Q: What does RPBE//rev-vdW-DF2 give for the reaction Si3H8* → SiH3SiH2SiH2* + H* on Ru/Si-terminated CsCl-type RuSi(110) precovered with 12.3 O per nm² (0.97 nm² cell) (remark: the layer has a lower arrangement that the search missed; the surface itself rearranges; counts from the reactant's rearranged layer; the search may have missed a lower arrangement of the layer; may include a further rebuilding of the surface; the clean surface was searched harder than the layer; it binds differently on the clean surface)?
A: The transition-state energy relative to that on the clean surface, both referenced to the gas phase is 3.03 eV.

Task: estimate the optB88-vdW//rev-vdW-DF2 result for the reaction Ru(dmpd)2* → Ru(CH3C(CH)CHC(CH2)CH3)(dmpd)* + H* on Ru(10-15) precovered with 5.9 O per nm² (1.69 nm² cell, dmpd: 2,4-dimethylpentadienyl) (remark: the same calculation in rev-vdW-DF2 missed its lab check on clean surfaces' barriers; the layer rearranges into a higher form than its reference, and a lower one may exist; the search may have missed a lower arrangement of the layer; it binds differently on the clean surface).
Answer: transition-state energy relative to that on the clean surface, both referenced to the gas phase 2.20 eV

Q: What does rev-vdW-DF2 give for cleavage of TiI4* into TiI3* + I* on a C54-type TiSi2(111) slab terminated by Si and pre-covered by 5.9 I per nm² (simulation cell of 1.36 nm² in the surface plane) (remark: this method missed its lab check on clean surfaces' barriers; the layer has a lower arrangement that the search missed; the surface itself rearranges; only an estimate, as no saddle converged; it binds differently on the clean surface; the clean surface's value is doubtful)?
A: The transition-state energy relative to that on the clean surface, both referenced to the gas phase is 3.28 eV.

Task: estimate the rev-vdW-DF2 result for HCOOH* dissociation to CHOH* and O* on the Rh(111) surface with 1.9 preadsorbed EtCp ligands per nm² (simulation cell of 1.57 nm² in the surface plane) (remark: this method missed its lab check on clean surfaces' barriers; the clean surface's cell may differ in width).
Answer: transition-state energy relative to that on the clean surface, both referenced to the gas phase -0.07 eV

Task: estimate the optB88-vdW//rev-vdW-DF2 result for the decomposition of SiH4* to SiH3* + H* over Ni/Si-terminated NiSi(111) in the presence of coadsorbed CO (8.6 nm⁻²) (simulation cell of 1.16 nm² in the surface plane) (remark: the same calculation in rev-vdW-DF2 missed its lab check on clean surfaces' barriers; the surface itself rearranges; the layer rearranges into a higher form than its reference, and a lower one may exist; the barrier may be too low, as DFT didn't follow the whole path; the clean surface's value is doubtful; it binds differently on the clean surface).
Answer: transition-state energy relative to that on the clean surface, both referenced to the gas phase 1.03 eV

Q: What does RPBE//rev-vdW-DF2 give for the reaction Ni(CH2CHCH2)(Cp)* → Ni(CH2CCH2)(Cp)* + H* on Ni-terminated δ-Ni2Si(100) (axes b < a < c) precovered with 1.9 CH2CHCH2 per nm² (1.05 nm² cell) (remark: the layer rearranges into a higher form than its reference, and a lower one may exist; close to its periodic image, so may depend on the cell's size; DFT didn't follow the whole path; it binds differently on the clean surface)?
A: The transition-state energy relative to that on the clean surface, both referenced to the gas phase is 1.54 eV.

Task: estimate the RPBE//rev-vdW-DF2 result for the reaction Ir(C2H4)2(acac)* → Ir(C2H4)2* + acac* on Ir(111) precovered with 5.0 C2H5 per nm² (1.61 nm² cell, acac: acetylacetonate) (remark: the barrier may be too high, as the path starts above the reactants' lowest state; DFT didn't follow the whole path; it binds differently on the clean surface).
Answer: transition-state energy relative to that on the clean surface, both referenced to the gas phase 5.03 eV

Q: What does optB88-vdW//rev-vdW-DF2 give for the reaction Si3H8* → SiH3SiH2* + SiH3* on Si-terminated NbSi2(10-12) whose surface already holds 7.8 CH3O per nm² (simulation cell of 1.53 nm² in the surface plane) (remark: the same calculation in rev-vdW-DF2 missed its lab check on clean surfaces' barriers; the surface itself rearranges; only an estimate, as no saddle converged; it binds differently on the clean surface; the clean surface's value is doubtful)?
A: The transition-state energy relative to that on the clean surface, both referenced to the gas phase is 3.18 eV.

Task: estimate the optB88-vdW//rev-vdW-DF2 result for the bond-breaking step MoOF4* → MoOF3* + fluorine adatom on molybdenum (110) with a preadsorbed CO density of 10.7 nm⁻² (simulation cell of 1.12 nm² in the surface plane) (remark: the same calculation in rev-vdW-DF2 missed its lab check on clean surfaces' barriers; it binds differently on the clean surface).
Answer: transition-state energy relative to that on the clean surface, both referenced to the gas phase 2.88 eV

Task: estimate the optB88-vdW//rev-vdW-DF2 result for the elementary step Si3H8* → SiH3SiH2* + SiH3* over the Si termination of NiSi2(111) in the presence of preadsorbed nickel (15.6 atoms/nm²) (simulation cell of 1.15 nm² in the surface plane) (remark: the same calculation in rev-vdW-DF2 missed its lab check on clean surfaces' barriers; the barrier may be far too high, as the path may not begin at the reactant's lowest pose; the saddle is mainly another motion than the bond's breaking; it binds differently on the clean surface).
Answer: transition-state energy relative to that on the clean surface, both referenced to the gas phase -2.40 eV

Task: estimate the optB88-vdW//rev-vdW-DF2 result for MoI4* dissociation to MoI3* + I* on the (110) face of Si-terminated Mo3Si carrying 3.7 N(CH3)2 per nm² (simulation cell of 1.35 nm² in the surface plane) (remark: the same calculation in rev-vdW-DF2 missed its lab check on clean surfaces' barriers; the barrier may be too high, as the path starts above the reactants' lowest state; the layer rearranges into a higher form than its reference, and a lower one may exist; the search may have missed a lower arrangement of the layer).
Answer: transition-state energy relative to that on the clean surface, both referenced to the gas phase 3.11 eV

Task: estimate the optB88-vdW//rev-vdW-DF2 result for H loss from Ta(CH3)3Cl2* to give Ta(CH2)(CH3)2Cl2* and H* on the Al-terminated (110) facet of Al3Ta already carrying 17.2 Al adatoms per nm² (simulation cell of 1.4 nm² in the surface plane) (remark: the same calculation in rev-vdW-DF2 missed its lab check on clean surfaces' barriers; the barrier may be too high, as the path starts above the reactants' lowest state; a lower path, on which other bonds change too, may exist; it binds differently on the clean surface).
Answer: transition-state energy relative to that on the clean surface, both referenced to the gas phase 0.83 eV